With TASK on r2SCAN geometries, we obtain for AlP (F-43m) with Mg on 3.12% of the Al sites (7.6×10²⁰ cm⁻³) (periodic array of neutral dopants, at the undoped r2SCAN lattice, no spin-orbit coupling) (remark: the same calculation in HSE06 missed its lab check) a theoretical change in the band gap (undoped host with as many holes in jellium) of 0.030 eV, an optical effective mass (undoped host with as many holes in jellium) of 0.633 m_e and a unscreened plasma energy (undoped host with as many holes in jellium) of 1.29 eV.
With HSE, we obtain for a C vacancy near the SiO$_{2}$/4H-SiC(1$\bar{1}$00) interface (4H-SiC side of interface 2, depth 3.8 Å, site with 4 Si neighbors) (remark: one site in one model; this method missed its lab check) a vertical level above valence band of 4H-SiC (charge +2 to +1) of 1.89 eV, a relaxation energy after the vertical transition (charge +2 to +1) of 0.49 eV, a vertical level above valence band of 4H-SiC (charge +1 to +2) of 0.79 eV, a relaxation energy after the vertical transition (charge +1 to +2) of 0.61 eV and a mass-weighted displacement ΔQ between the charge states (+2/+1) of 1.9 amu^½ Å.
With transition-state theory on r2SCAN+rVV10, we obtain for the reaction Te-O + H2O → Te-OH + H-O of one molecule with one Te-O bond in amorphous TeO2 (at one 2.11 Å bond picked for a low transition state, with the attacked Te bonded to 4 O, and the leaving O to 2 Te at an angle of 125° to the bond) (remark: not checked against measurements; a learned potential made the glass; other bonds change too; no tunnelling or back reaction) a log10 of the prefactor in s⁻¹ (including the zero-point term, 25 °C) of 14.7, a log10 of the rate constant in s⁻¹ (once the molecule is beside the bond, 400 °C) of 9.2, a log10 of the rate per bond in s⁻¹ (in equilibrium with the gas at 1 bar, 400 °C) of 4.4, a log10 of the prefactor in s⁻¹ (including the zero-point term, 400 °C) of 13.7, a log10 of the rate constant in s⁻¹ (once the molecule is beside the bond, 900 °C) of 10.9 and a log10 of the rate per bond in s⁻¹ (in equilibrium with the gas at 1 bar, 900 °C) of 4.7.
Calculations on BaSnO$_{3}$ (barium stannate) (Pm$\bar{3}$m, cubic) (cubic perovskite structure, stretched along [100] with the remaining stresses relaxed to zero) with r²SCAN (remark: not checked against measurements; in r2SCAN an instability sets in before the peak) yield an engineering tensile strain at the peak stress of 22.5 %.